DFT results

compound; space group; case; theory; DOS near E_F (about ±0.4 eV) [states/eV per atom]
ZrPdSb; Pnma; neutral Pd-on-Zr antisite, 24-atom cell; HISS; 0.322